{"compound": "O_i near the a-HfO2/a-InGaZn4O7 interface", "system": "0.1 Å from interface 2 in a-HfO2, bonded to 1 O for q = +2 and to 2 Hf + 1 In for q = -2", "method": "DFT-HSE06", "remark": "one site in one model; this method missed its lab check", "ε(+1/0) − E_VBM, a-InGaZn4O7 [eV]": 1.72, "trap depth below the conduction band of amorphous InGaZn4O7, +1/0 transition [eV]": 0.75, "ε(+1/0) − E_VBM, a-HfO2 [eV]": 1.73, "trap depth below the conduction band of amorphous HfO2, +1/0 transition [eV]": 3.82}